unsupported (101) nanosheet comprising 12 cationic layers of orthorhombic Pca21-Hf₀.₅Zr₀.₅O₂, polar axis: c, ordering: alternate Hf/Zr planes, positive face: F⁻ added, negative face: O → F, count on each face: 1 per 37 Å² cell by r2SCAN+rVV10 (remark: not checked against measurements) → surface stress f along the 5.04 Å cell axis (f > 0 for tension) 0.43 N/m, surface stress component perpendicular to the 5.04 Å axis (positive in tension) 5.30 N/m, magnitude of the surface stress fxy (x along the 5.04 Å cell edge) 0.41 N/m
SiMe3(NMe2) adsorbed on fluorinated monoclinic HfO2(001), with 7.6 bridging F per nm², coverage 0.95 × 10¹⁴ cm⁻², molecular state by rev-vdW-DF2//r2SCAN+rVV10 (remark: not checked against measurements; one of several forms of this termination; the surface is metastable, as it has a lower form) → adsorption energy, defined as E(adsorbate/surface) − E(surface) − E(free adsorbate) -1.05 eV